crystal  symmetry  case  method  remark  result
Ga6NP2As3  Pm  In substituting for Ga (site 6 of 6), 1 in 12  r²SCAN  -  substitution energy 0.7 eV
tantalum molybdenum tungsten oxide (Ta4MoWO12)  #12  -  HSE06  -  net magnetic moment 0.2 μB/atom
intermetallic Co4ZnGa3  #123  -  GGA-PBEsol  -  density of states within about 0.2 eV of the Fermi level 0.389 states/eV per atom; shear modulus (Hill average) 96.78 GPa; Young's modulus (Hill average) 249.6 GPa; elastic constant C11 280.8 GPa; elastic constant C12 158.4 GPa; elastic constant C13 154.3 GPa
tungsten molybdenum silicide (WMo2Si6)  #69  -  r²SCAN+SOC  -  density of states within about 0.2 eV of the Fermi level 0.067 states/eV per atom
intermetallic LaPt3Sn  #3  Bi-on-Sn substitution (BiSn), site fraction 1/6  vdW-DF-cx  doubtful: it includes the strain energy of another functional's geometry  substitution energy 1.0 eV
TiSn3S5Se3  #6  Zr-on-Ti substitution (ZrTi), site fraction 1/4  r²SCAN+D3(BJ)  -  lattice constant a 6.425 Å; lattice constant b 3.674 Å; lattice constant c 12.04 Å; mean distance from the doped site to its 6 nearest neighbours 2.612 Å; change in volume per atom 1.024 %
zirconium telluride (Zr3Te)  -  (110) surface slab, thickness ~10 Å, Se replacing the outermost Te atoms  HISS  -  density of states within about 0.2 eV of the Fermi level 0.667 states/eV per atom
Ti2GeN  #194  -  r²SCAN  -  density of states within about 0.4 eV of the Fermi level 0.505 states/eV per atom
thorium gold silicide (ThAu2Si2)  #139  (100)-oriented surface, film thickness 6.5 Å  GGA-PBEsol  -  density of states within about 0.2 eV of the Fermi level 0.544 states/eV per atom
FePd6Zn5  C2/m  (100) surface, 13.0 Å film  r²SCAN+rVV10  -  surface energy 1.6 J/m2
barium magnesium arsenide (BaMg2As2)  #139  neutral interstitial Li atom (Li_{i}), vs. pure elements, 45 atoms/cell  r²SCAN  doubtful  formation energy 1.3 eV
Pd2Te2SeS  P21  (100) surface, 12.2 Å film  BEEF-vdW  doubtful: it includes the strain energy of another functional's geometry  surface energy 0.3 J/m2
HfFe4Ge2  P42/mnm  -  PBEsol+DMFT  -  largest lasting moment of a d shell in the paramagnet 1.256 μB; largest instantaneous moment of a d shell 2.115 μB
intermetallic Hf3Ru2Ni (110) surface  #123  film thickness 9.0 Å  r²SCAN  -  surface energy 2.1 J/m2
intermetallic Sc4PtCu2Al  #166  -  GGA-PBEsol  -  elastic constant C33 179.6 GPa; elastic constant C44 40.68 GPa; Poisson's ratio (Hill average) 0.320; longitudinal speed of sound in a polycrystal 5.024 km/s; transverse speed of sound in a polycrystal 2.585 km/s; elastic Debye temperature 332.7 K
La8Ge3Se5  #166  S-on-Se substitution (SSe) (site 1 of 3), site fraction 1/10  HSE06  -  density of states within about 0.4 eV of the Fermi level 0.234 states/eV per atom
Ga7AlP4As4  #156  Si-on-As substitution (SiAs) (site 4 of 4), site fraction 1/12  TPSS  doubtful: it includes the strain energy of another functional's geometry  substitution energy 1.4 eV
intermetallic Hf3Co  #223  -  BEEF-vdW  -  volume 19 Å³/atom
Sr2IrPt3Al4  P-4m2  -  r²SCAN  -  lattice constant a 4.329 Å; lattice constant c 10.35 Å
CsRb3OBr2  #71  -  HSE06  -  mean distance from Cs to its nearest neighbour 2.865 Å
L12 TaCo3  -  Sn-on-Co substitution (SnCo), site fraction 1/24  LDA  -  density of states within about 0.4 eV of the Fermi level 1.036 states/eV per atom
LaCrOSe2 (010) surface  #12  film thickness 7.7 Å  r²SCAN+rVV10  doubtful: it includes the strain energy of another functional's geometry  surface energy 1.2 J/m2
LaSe2  P21/c  (001) surface, 4.2 Å film  LDA  -  ionization energy 6.0 eV
Li2RaSiS4 (100) surface  #121  film thickness 13.2 Å  N12  -  ionization energy 5.6 eV